DFT results

crystal & symmetry & system & method & static dielectric constant used in AMSET & effective POP energy [meV] \\
\hline
As2Te3 & P21/c & temperature: 300, bands: hse06, carriers: holes, doping: 19 & phonons at Γ and the response to a field (r2SCAN+rVV10) & 17.1 & 11 \\
CdZnSb4 & P41 & temperature: 600, bands: hse06, carriers: electrons, doping: 19 & phonons at Γ and the response to a field (r2SCAN) & 13.8 & 15 \\
Cu3AuO2 & R-3m, rhombohedral & temperature: 900, bands: hse06, carriers: electrons, doping: 19 & phonons at Γ and the response to a field (r2SCAN+U) & 8.6 & 31 \\
CdSb2Te4 & R-3m, rhombohedral & temperature: 600, bands: hse06, carriers: holes, doping: 19 & phonons at Γ and the response to a field (r2SCAN+rVV10) & 88.3 & 17 \\
beta-Be3N2 & - & temperature: 300, bands: hse06, carriers: electrons, doping: 19 & phonons at Γ and the response to a field (r2SCAN+rVV10) & 17.7 & 99 \\
LiHfZrIr2CuSn2 & R3m & temperature: 600, bands: hse06, carriers: holes, doping: 19 & phonons at Γ and the response to a field (r2SCAN+rVV10) & 35.5 & 18 \\
WMoS4 & Pmma, orthorhombic & temperature: 300, carriers: electrons, doping: 19 & phonons at Γ and the response to a field (r2SCAN+rVV10) & 11.2 & 43 \\
CuBTe2 & I-42d & temperature: 900, bands: hse06, carriers: electrons, doping: 19 & phonons at Γ and the response to a field (r2SCAN) & 11.5 & 37 \\
AgScSe2 & Fd-3m, cubic & temperature: 300, bands: hse06, carriers: holes, doping: 19 & phonons at Γ and the response to a field (r2SCAN) & 28.5 & 25 \\
NaSiB3 & Pnma, orthorhombic & temperature: 300, bands: hse06, carriers: electrons, doping: 19 & phonons at Γ and the response to a field (r2SCAN) & 13.0 & 27 \\
corundum-type In2O3 & R-3c, rhombohedral & temperature: 900, bands: hse06, carriers: electrons, doping: 19 & phonons at Γ and the response to a field (r2SCAN) & 12.1 & 68 \\
SrNb2Se4 & Pbcm, orthorhombic & temperature: 600, bands: hse06, carriers: holes, doping: 19 & phonons at Γ and the response to a field (r2SCAN) & 14.0 & 19 \\
HgZnSn2P4 & I-42m, tetragonal & temperature: 600, bands: hse06, carriers: holes, doping: 19 & phonons at Γ and the response to a field (r2SCAN+rVV10) & 15.8 & 30 \\
MgCdSb4 & F222, orthorhombic & temperature: 600, bands: hse06, carriers: electrons, doping: 19 & phonons at Γ and the response to a field (r2SCAN+rVV10) & 20.3 & 13 \\
Sn5TeS4 & Cmc21, orthorhombic & temperature: 600, bands: hse06, carriers: holes, doping: 19 & phonons at Γ and the response to a field (r2SCAN) & 24.6 & 26 \\
BiCuOSe & P4/nmm, tetragonal & temperature: 600, bands: hse06, carriers: holes, doping: 19 & phonons at Γ and the response to a field (r2SCAN+rVV10) & 75.5 & 29 \\
Cu3TaTe3Se & R3m, rhombohedral & temperature: 600, bands: hse06, carriers: holes, doping: 19 & phonons at Γ and the response to a field (r2SCAN+rVV10) & 8.6 & 20 \\
trigonal Mg3As2 & - & temperature: 900, bands: hse06, carriers: electrons, doping: 19 & phonons at Γ and the response to a field (r2SCAN+rVV10) & 21.1 & 32 \\
AgSe & Pa-3, cubic & temperature: 300, bands: hse06, carriers: holes, doping: 19 & phonons at Γ and the response to a field (r2SCAN) & 10.5 & 12 \\
Zr10Co5Ir4CuSn2Bi8 & P-4, tetragonal & temperature: 900, bands: hse06, carriers: electrons, doping: 19 & phonons at Γ and the response to a field (r2SCAN) & 27.1 & 28 \\
CdZnSb3As & P41 & temperature: 600, bands: hse06, carriers: electrons, doping: 19 & phonons at Γ and the response to a field (r2SCAN) & 14.1 & 16 \\
Ag2InGaTe4 & I-4, tetragonal & temperature: 600, bands: hse06, carriers: holes, doping: 19 & phonons at Γ and the response to a field (r2SCAN) & 12.3 & 20 \\
Hg2BeTe3 & Cc, monoclinic & temperature: 900, bands: hse06, carriers: electrons, doping: 19 & phonons at Γ and the response to a field (r2SCAN+rVV10) & 17.3 & 12 \\
Zn2SbAs & P212121, orthorhombic & temperature: 600, bands: hse06, carriers: electrons, doping: 19 & phonons at Γ and the response to a field (r2SCAN+rVV10) & 26.2 & 18 \\
Cu3Au3Nb2Se8 & R3m, rhombohedral & temperature: 600, bands: hse06, carriers: holes, doping: 19 & phonons at Γ and the response to a field (r2SCAN) & 7.9 & 13 \\
CdSb2 & Pna21, orthorhombic & - & phonons at Γ and the response to a field (r2SCAN+rVV10) & 13.4 & 13 \\
LaY3Rh3PtSbTe3 & Amm2, orthorhombic & temperature: 600, bands: hse06, carriers: holes, doping: 19 & phonons at Γ and the response to a field (r2SCAN+rVV10) & 20.4 & 21 \\
SrLa2C6 & P21 & - & phonons at Γ and the response to a field (r2SCAN) & 27.6 & 39 \\
LiMoO2 & P-1, triclinic & temperature: 900, bands: hse06, carriers: holes, doping: 19 & phonons at Γ and the response to a field (r2SCAN) & 18.4 & 67 \\
SiAsTe & Pnna, orthorhombic & temperature: 600, bands: hse06, carriers: electrons, doping: 19 & phonons at Γ and the response to a field (r2SCAN+rVV10) & 10.7 & 15 \\
Sc2SeS2 & Immm & - & phonons at Γ and the response to a field (r2SCAN) & 18.5 & 43 \\
Tl4Si2Te5Se & C2, monoclinic & - & phonons at Γ and the response to a field (r2SCAN+rVV10) & 17.8 & 10 \\